Computed values

At the PBE+U level, orthorhombic LiFeSO$_4$ (space group Cmcm) shows an average volume per atom of 11.3 Å3/atom.